First-principles data

| Compound | Space group | System | Theory | Remark | Theoretical minimum direct band gap [eV] | experimental value |
|---|---|---|---|---|---|---|
| ferroelectric lithium niobate | R3c, #161 | +2.4% (11-20) biaxial strain, out-of-plane dimension fixed | HSE06@PBE | - | 5.397 | unstrained LiNbO3 (R3c): smallest direct gap = 3.8 eV (single crystal, optical absorption) |
| Nb2O5 (niobium pentoxide) | I4/mmm, #139 | - | HSE06@PBE | - | 2.906 | Nb2O5 (orthorhombic, Pbam): band gap = 3.5 eV |
| GaBNP | P3m1, #156 | 15 GPa | GW (G₀W₀@PBE) | - | 1.685 | - |
| Bi2ZrWO8 | C2, #5 | (010) biaxial strain, ε = +1.2% | DFT (PBEsol) | - | 2.182 | - |
| BaPbPI | Pmm2, #25 | 0.5 GPa | DFT (PBE) | doubtful: the gap is so narrow that the bands may be crossed or inverted | 0.812 | - |
| BaAl2HfO6 | P4/mmm | - | HSE06@PBE | - | 4.367 | - |
| BaAl2SnO6 | I-42m, #121 | - | DFT (PBEsol) | - | 0.873 | - |
| cubic perovskite cesium cadmium fluoride | - | +3.6% axial strain in the [001] direction | HSE06@PBE | - | 6.444 | - |